Calculated properties

Compound; Symmetry; Theory; Result
Ti-Co-Rh-Zn compound TiCoRhZn; F-43m; r²SCAN; magnetization M 0.00 μB/atom
TlBi2NpO8; C2/m; r²SCAN; "density-of-states mass of conduction electrons 31 mₑ; conduction band effective density of states Nc at 300 K 4.3e+21 cm⁻³; gap to the next-higher conduction band 0.27 eV; mh 1.5 mₑ; m*_DOS,h 3.1 mₑ; 300 K effective density of valence-band states NV 1.3e+20 cm⁻³"
Li3Mn2PaSe6; C2/m; r²SCAN; calculated band gap Eg 1.16 eV
Pd-Cu-Sn compound Pd3Cu2Sn; Cmmm; r²SCAN; "mean Pd Bader volume 16.5 Å³; mean Cu Bader volume 11.7 Å³; mean Sn Bader volume 15.2 Å³"
Heusler DyPd2Sn; -; r²SCAN; density of states at the Fermi level with spin-orbit coupling 0.47 per eV per atom
Hf-Pt-Au compound Hf2Pt9Au; P4/mmm; r²SCAN; "absorptive part of the interband relative permittivity at 3 eV 16; absorptive part of the interband relative permittivity at 5 eV 10"
Mn3RhAs4; P2/m; r²SCAN; "dNN(Rh–As) 2.54 angstrom; dNN(Mn–As) 2.56 angstrom"
Ti-V-Mo compound Ti2V5Mo2; C2/m; r²SCAN; "magnitude of the Mo quadrupole coupling constant 1.18 MHz; maximum molybdenum nuclear quadrupole resonance (NQR) frequency 0.323 MHz"
nickel palladium selenide (NiPd3Se4); P4_2/m; r²SCAN; Fermi-level density of states 0.044 per eV per atom
C18H14N4O2; P-1; r2SCAN+rVV10 shifted to the HSE06 gap; "index of refraction at 46° to the b-axis for a wavelength of 589 nm 1.59; refractive index n at 21° from [100] (λ = 589 nm) 1.97; n at 589 nm along the indicatrix axis 39° from the crystallographic c axis 2.18"
Cl8CsH2Ta; P-1; r2SCAN+rVV10 shifted to the HSE06 gap; "refractive index n at 38° from [100] (λ = 589 nm) 1.86; index of refraction at 38° to the b-axis for a wavelength of 589 nm 1.89; n at 589 nm along the indicatrix axis 40° from the crystallographic c axis 1.94"
lanthanum iron nickel silicide (La2FeNiSi4); Amm2; r²SCAN; "modulus of elasticity in shear 69.3 GPa; Young's modulus of elasticity 170 GPa; ν 0.23; density ρ 5.72 g/cm³; inverse volume compressibility 104 GPa; universal anisotropy index (5G_V/GR + KV/KR − 6) 0.21"
cerium uranium vanadium oxide (CeUVO6); P-31c; r2SCAN+U; mean atomic volume 14.4 Å³ per atom
V-Ni-Pt compound VNiPt4; C2/m; r²SCAN; "magnitude of the Ni quadrupole coupling constant 6.17 MHz; maximum nickel nuclear quadrupole resonance (NQR) frequency 3.19 MHz"
gadolinium ruthenium boride (GdRu2B2); Fddd; r²SCAN; "ρλ along the worst axis 48.3 ×10⁻¹⁶ Ω m²; spin polarization P of the electric current -8 %"
Ti4Rh2Zn3; C2/m; r²SCAN; "Ti 3d orbital occupancy per atom 3.0; occupied Ti 3d band center relative to the Fermi level -1.77 eV; Rh 4d orbital occupancy per atom 8.4; occupied Rh 4d band center relative to the Fermi level -3.26 eV; Zn 3d orbital occupancy per atom 9.9; occupied Zn 3d band center relative to the Fermi level -7.34 eV"